First-principles data

At the harmonic transition-state theory on r2SCAN+rVV10//rev-vdW-DF2 level, Rh(CH2CHCH2)(CO)2* → Rh(CO)2* + CH2CHCH2* on Rh(111) precovered with 9.9 H atoms/nm² (slab area 1.01 × 10⁻¹⁴ cm² per cell) (remark: the same calculation in rev-vdW-DF2 missed its lab check on clean surfaces' barriers; the barrier may be too high, as the path starts above the reactants' lowest state; the slab's lower magnetic state isn't used; may be too fast, as any rise to the separated fragments isn't counted) shows a log10 kf(200 °C) in s⁻¹ of -4.5, a log10 kf(300 °C) in s⁻¹ of -1.5, a log10 kf(400 °C) in s⁻¹ of 0.6 and a log₁₀ of the reaction probability per gas-surface collision at 300 °C, without blocking by the layer of 0.0.

According to HSE06 on r2SCAN geometries, an O atom (bonded to 2 In and 1 Ga; 2.88 Å from the defect) at an O vacancy holding one H (charge -1; as H on metal; the missing O was bonded to 1 In, 1 Ga and 1 Zn; nearest metals Zn at 1.9 Å, Ga at 1.9 Å, In at 2.2 Å, Ga at 3.2 Å and In at 3.7 Å) in amorphous InGaZnO_x (In/Ga/Zn molar ratio 3/2/1) (remark: such values missed their lab check; a learned potential made the glass; metals trap two of the electrons, and in HSE06 such forms are almost never as stable as charge +1) has a C_Q(¹⁷O) of 5.74 MHz.

At the RPBE on r2SCAN geometries level, vacancy-mediated migration of Mn in orthorhombic TiSi (#62) (on the Ti site, paired with a V_Ti, axes b < c < a) (remark: the same calculation in r2SCAN missed its lab check) shows an activation energy of diffusion at a fixed vacancy concentration of 2.74 eV.

At the r²SCAN level, an O atom (bonded to 2 In and 1 Ga; 3.85 Å from the defect) at an O vacancy holding one H (charge +1; as H on metal; the missing O was bonded to 3 In and 1 Ga; nearest metals Ga at 1.9 Å, In at 2.3 Å, In at 2.6 Å, In at 2.7 Å and Ga at 3.6 Å) in amorphous indium-gallium oxide (1:1 In:Ga) (remark: such values missed their lab check; a learned potential made the glass) shows a C_Q(¹⁷O) of 5.74 MHz and a ηQ of 0.43.